DFT results

According to HSE06 hybrid DFT, La₂Zr₂O₇ pyrochlore has a calculated direct gap E_g^dir of 5.60 eV and a calculated E_g (with SOC) of 5.57 eV.

At the HSE06 hybrid DFT level, TlSO₃F [Pnma, No. 62] shows a calculated direct gap E_g^dir of 6.25 eV, a calculated E_g (with SOC) of 5.87 eV, a crystal density of 4.78 g/cm3 and an energy above the convex hull of competing phases of -77 meV/atom.

At the HSE06 hybrid DFT level, PrMn₂O₅ [Pbam, No. 55] (remark: 4f levels left out) shows a calculated direct gap E_g^dir of 3.40 eV.

According to HSE06+D3, Bi₂Sn₂S₅ [P3̄m1, No. 164] has a calculated direct gap E_g^dir of 0.69 eV, a crystal density of 6.22 g/cm3 and an energy above the convex hull of competing phases of 70 meV/atom.

According to HSE06 hybrid DFT, Ga₂AlAsTe₃ [P222₁, No. 17] has a calculated direct gap E_g^dir of 1.31 eV and a calculated E_g (with SOC) of 1.17 eV.

At the HSE06 hybrid DFT level, Gd3Sb5O12 [I-43m] shows a calculated direct gap E_g^dir of 4.26 eV.

At the HSE06 hybrid DFT level, SrLaMgTaO₆ [Pc, No. 7] shows a calculated direct gap E_g^dir of 5.83 eV.

At the r2SCAN meta-GGA level, Tl6WO12 [R-3] shows a calculated direct gap E_g^dir of 0.57 eV.

At the HSE06 hybrid DFT level, LuAgS₂ [I4₁/amd, No. 141] shows a calculated direct gap E_g^dir of 3.57 eV.

According to HSE06 hybrid DFT, zircon-type YAsO₄ has a calculated direct gap E_g^dir of 6.14 eV and a calculated E_g (with SOC) of 6.14 eV.

According to HSE06 hybrid DFT, Ga4SbP3 [Amm2] has a calculated direct gap E_g^dir of 0.86 eV and a calculated E_g (with SOC) of 0.79 eV.

According to HSE06 hybrid DFT, Ca3Bi2Te6 [R-3m] has a calculated direct gap E_g^dir of 1.35 eV and a calculated E_g (with SOC) of 0.25 eV.